{"compound": "amorphous SiO2 slab with an areal density of 4.1 OH per nm²", "system": "etch step (*O)Si(OH)3 + H2O(g) + H2O(g) → *OH + H2O(g) + Si(OH)4(g) (H2O breaking the last Si-O back bond, with a second H2O as the proton's relay; once the site has reacted with 1 H2O), at a site where one Si atom starts bonded to O at 1.61, O at 1.62, O at 1.63, O at 1.64 Å, 1.45 nm² cell", "method": "r2SCAN+rVV10", "remark": "not checked against measurements; one patch of a glass that a learned potential made; one site of one small amorphous model; the surface is metastable, as it has a lower form", "pre-reaction coadsorption energy of both molecules, negative when bound [eV]": -1.38, "overall reaction energy, separated reactants to separated products [eV]": 0.82, "lowest reaction energy found among the sites, separated reactants to separated products [eV]": 0.75, "ΔE from separated reactants to adsorbed products, prior to desorption [eV]": -1.04, "ΔE_des for both gaseous products [eV]": 1.86}
{"compound": "NH2/NH-terminated β-Si3N4(0001) (6.0 NH2/nm², 6.0 NH/nm²)", "system": "etch step (*N)2GeF2 + HF(g) + H2O(g) → (*N)GeF3···*NH + H2O(g) (HF adding across the Ge-N back bond, with H2O as the proton's relay; once the site has reacted with 1 HF; Ge in place of the reacting Si atom; the site also has a dative bond to *NH2), 1.50 nm² cell", "method": "rev-vdW-DF2//r2SCAN+rVV10", "remark": "not checked against measurements", "ΔE_ads of the co-adsorbed reactant pair (negative if favorable) [eV]": -1.50}
{"compound": "Si0.5Ge0.5(100)-(2×1), with one H on each dimer atom", "system": "etch step (*Ge)(*Si)(*SiH)GeF + HF(g) + H2O(g) → (*Si)(*SiH)GeF2 + *GeH + H2O(g) (HF breaking the Ge-Ge back bond, with H2O as the proton's relay), at the Ge that starts bonded to F at 1.77, Si at 2.40, Si at 2.47 and Ge at 2.44 Å, whose 2.44 Å bond breaks, 1.22 nm² cell", "method": "r2SCAN+rVV10", "remark": "not checked against measurements; one random arrangement of the alloy", "ΔE_ads of the co-adsorbed reactant pair (negative if favorable) [eV]": -1.08, "overall reaction energy (isolated reactants to isolated products) [eV]": 0.10, "reaction energy before product desorption (relative to isolated reactants) [eV]": -0.31, "E_des of the gaseous product [eV]": 0.40}